Simulation summary

Task: estimate the HISS result for a regular Si atom (as a self-trapping site) near the interface of La-doped HfO2/SiO2 on Si(001) (0.3 Å into the amorphous HfO2 from interface 3, the second interface of SiO2 with HfO2, at a site bonded to 5 O, Fermi level at the VBM of Si) (remark: one site in one model; a lower state of another sort isn't counted; not checked against measurements).
Answer: formation energy for charge 0 with the neutral as-built site as zero 0.00 eV